Computed values

Formula; Space group; System; Theory; Remark; Result
KIn5S7; P21/m; -; r2SCAN; -; compression modulus 43 GPa
Cs2CdTe2; Ibam, #72; -; r²SCANh; -; calculated Eg 2.94 eV
La32N31S; Pm-3m, #221; -; r2SCAN; -; heat of formation -1.55 eV/atom
Li3Rh2Ga; P-3m1, #164; -; r2SCAN; -; heat of formation -0.34 eV/atom
NiPdGe2; P21/m; -; r2SCAN; +1.45 eV and +0.77 eV on other faces; r2SCAN adsorption energy of H relative to that of CO 1.35 eV
V3CAs; Cmcm, #63; -; PBEsol; -; net magnetic moment μ 0.00 μ_B/atom
ScHf; P-6m2, #187; compare: elements; LDA; -; "volume V calculated within the local density approximation (LDA) 21.33 Å³/atom; E_form calculated within the LDA 0.008 eV/atom; highest LDA on-site magnetic moment 0.00 μB"
suzukiite (BaVSi2O7); -; -; r²SCAN+U; -; "modulus of rigidity (G) 55 GPa; E 140 GPa"
TaVCo; Amm2, #38; -; r2SCAN; -; "largest atomic magnetic moment 1.41 μB; Js 0.00 T; modulus of the electron spin polarization P(EF) 0.00 %; energy of the lowest non-ferromagnetic order relative to the ferromagnetic state -12 meV per magnetic atom"
MgPd6Si4; P-6m2; -; r2SCAN; -; heat of formation -0.61 eV/atom
Mg2Sn2As3P; C2, #5; Au at an interstitial site; r²SCAN+rVV10; may include the filling of a band; binding energy Eb of one inserted Au atom -2.03 eV
ScInIrO6; P321, #150; neutral missing O atom; r2SCAN; -; total magnetic moment difference (cell with one vacancy minus perfect cell) 0.20 μB